Calculated properties

amorphous HfO₂ surface bearing 6.7 OH groups per nm², reaction Hf(NMe2)4 → HfC8H24N4(H)* (in which the surface's O-H bond parts, with what it took from the surface in brackets; Hf(NMe2)4 = tetrakis(dimethylamido)hafnium) at a full inhibitor layer of octylphosphonic acid (bound by OctPO3H2 + OH* → PC8H17O3* + H* + H2O; 5.0 per nm²), less one molecule per cell,, at a gas pressure of 10 Pa, in a 1.19 nm² simulation cell
functional: transition-state theory on optB88-vdW//r2SCAN+rVV10
remark: not checked against measurements; from a constrained structure, not a true saddle; one patch of a glass that a learned potential made; the reference layer relaxed to a lower form; with estimated vibrations
E_a(from adsorbed state, 250 °C) in the Arrhenius rate law: 3.78 eV
log10(k/s⁻¹) from the adsorbed state at 250 °C: -26.5
log10 of the reactive sticking probability at 250 °C: -36.5

clean (111) facet of Cu, reaction Ru(PhEt)(Et-chd) → Ru(Et-chd)* + PhEt* (Ru(PhEt)(Et-chd) = (1-ethyl-1,4-cyclohexadiene)(ethylbenzene)ruthenium), 1.48 nm² supercell
functional: rev-vdW-DF2//r2SCAN+rVV10
remark: r2SCAN+rVV10 missed its lab check on barriers; the saddle may be that of another motion
activation barrier from the adsorbed state: 0.90 eV
TS energy relative to separated reactants: -0.03 eV